When W on Hf's site next to interstitial H in monoclinic HfO2 (P21/c) (charge -1, spin 1, about C1 symmetry, nucleus: O with 2 Hf at 2.02 to 2.10 Å, 1 W at 2.04 Å and 1 H at 2.13 Å, 2.04 Å from the atom with the most spin) is calculated with PBEsol on HSE06 geometries, the ¹⁷O isotropic hyperfine coupling constant is 2.06 MHz, the axial component of the ¹⁷O hyperfine tensor, (A∥ − A_iso)/2 is -2.43 MHz, the ¹⁷O quadrupole coupling constant is -2.89 MHz and the net unpaired spin inside the atomic Voronoi polyhedron is 0.063 electrons. We ran r2SCAN on HSE06 geometries on Tc_Al in alpha-aluminum(III) oxide (charge 0, spin 1, about C1 symmetry, nucleus: O with 3 Al at 1.84 to 2.01 Å and 1 Tc at 2.05 Å, 2.05 Å from the atom with the most spin) (remark: in a test radical the isotropic part was over 25% off the all-electron value) and found that its ¹⁷O isotropic hyperfine coupling constant is -3.31 MHz and its axial component of the ¹⁷O hyperfine tensor, (A∥ − A_iso)/2 is -2.95 MHz.